Calculated properties

Compound	Method	Remark	Result
amorphous antimony-selenium (40 at.% Sb and 60 at.% Se)	r²SCAN+rVV10	a learned potential made the glass	density 5.209 g/cm³; Young's modulus 18.2 GPa; mean coordination 2.54; mean bond length 2.641 Å; formation energy -0.195 eV/atom
amorphous Te₀.₄₅Ge₀.₂₈As₀.₂₂Sb₀.₀₅	r²SCAN with HSE06's shift	a learned potential made the glass; this method failed a lab check: Tauc gap, between like materials	calculated Tauc gap 0.583 eV
amorphous Se₀.₆₇As₀.₁₉Ge₀.₀₇Sb₀.₀₇	r²SCAN+D3	a learned potential made the glass	formation energy -0.0807 eV/atom
amorphous Ge₀.₄S₀.₄Ga₀.₁₅Si₀.₀₅	a learned potential	-	density 3.778 g/cm³; number density 42.34 atoms/nm³; mean coordination 3.317
amorphous Zn₀.₇₇Ge₀.₁₃Si₀.₁Ox	r²SCAN with HSE06's shift	a learned potential made the glass	refractive index at 633 nm 1.916
amorphous Ti₀.₅Pb₀.₄Ba₀.₁O₁.₅	r²SCAN+rVV10	a learned potential made the glass	density 6.143 g/cm³; Young's modulus 56.0 GPa; mean coordination of the cations 5.40; mean bond length 2.246 Å; formation energy -2.68 eV/atom
amorphous SiCNH (atomic ratio Si:C:N:H = 20:15:15:50, 2.210 g/cm3)	r²SCAN+rVV10	a learned potential made the glass	Young's modulus 118 GPa; mean bond length 1.787 Å; formation energy -0.293 eV/atom; pressure 9.5 GPa
amorphous Si₀.₆₂Al₀.₂₅P₀.₁₃O₁.₉₄	r²SCAN with HSE06's shift	a learned potential made the glass	calculated Tauc gap 7.08 eV; refractive index at 633 nm 1.478